Calculated properties

| Formula | Space group | Case | Method | Result |
|---|---|---|---|---|
| Hf₈VMo | P2₁/m | (2+2) SL | r2SCAN meta-GGA | electronic DOS in a window of about ±0.4 eV centered on the Fermi energy 0.886 states/eV per atom; spin polarization P close to the Fermi level -4.67 %; largest atomic spin magnetic moment 2.107 μB |
| Nb₆GaPt | Pm3̄ | - | r2SCAN meta-GGA | electronic DOS in a window of about ±0.4 eV centered on the Fermi energy 1.133 states/eV per atom |
| CoPdNi₂ | R3̄m | - | r2SCAN meta-GGA | electronic DOS in a window of about ±0.4 eV centered on the Fermi energy 1.036 states/eV per atom; spin polarization P close to the Fermi level -68.98 %; largest atomic spin magnetic moment 2.037 μB |
| ZrNbMo2Ge2 | Pmn21 | - | HISS | electronic DOS in a window of about ±0.4 eV centered on the Fermi energy 0.428 states/eV per atom |
| SrPtSn₂Ge | I4mm | - | revTPSS | electronic DOS in a window of about ±0.4 eV centered on the Fermi energy 0.295 states/eV per atom |
| HfTiCr4 | F-43m | 1 + 1 superlattice | GGA-PBEsol | electronic DOS in a window of about ±0.4 eV centered on the Fermi energy 0.688 states/eV per atom; arithmetic mean of the Voigt and Reuss shear moduli 73.00 GPa; E_VRH 196.2 GPa; highest zone-center phonon frequency of the computed cell 390.8 cm-1; ν_VRH 0.344; vL (polycrystal) 5.905 km/s |
| Zn₂VS₄ | I4̄ | - | AM05 | electronic DOS in a window of about ±0.4 eV centered on the Fermi energy 0.334 states/eV per atom; spin polarization P close to the Fermi level 85.26 %; largest atomic spin magnetic moment 0.949 μB |
| 1T-HfTe2 | P-3m1 | - | DFT-LDA | electronic DOS in a window of about ±0.4 eV centered on the Fermi energy 0.317 states/eV per atom; arithmetic mean of the Voigt and Reuss shear moduli 28.61 GPa; E_VRH 69.24 GPa; elastic stiffness coefficient c11 90.84 GPa; elastic stiffness coefficient c12 19.69 GPa; elastic stiffness coefficient c13 18.77 GPa |
| NbVC₂ | Pmmn | (2+2) SL | GGA-PBEsol | electronic DOS in a window of about ±0.4 eV centered on the Fermi energy 0.477 states/eV per atom; arithmetic mean of the Voigt and Reuss shear moduli 212.3 GPa; E_VRH 520.7 GPa; ν_VRH 0.226; vL (polycrystal) 9.253 km/s; S-wave velocity of the polycrystalline material 5.504 km/s |
| SrRhNiBiSb | Pma2 | (2+2) SL | AM05 | electronic DOS in a window of about ±0.4 eV centered on the Fermi energy 0.626 states/eV per atom |
| CoPdNi₆Ge₄ | P4mm | (1+1) SL | DFT-LDA | electronic DOS in a window of about ±0.4 eV centered on the Fermi energy 0.480 states/eV per atom |
| ordered GeAs₀.₅P₀.₅ | Amm2 | (1+1) SL | WC | electronic DOS in a window of about ±0.4 eV centered on the Fermi energy 0.264 states/eV per atom |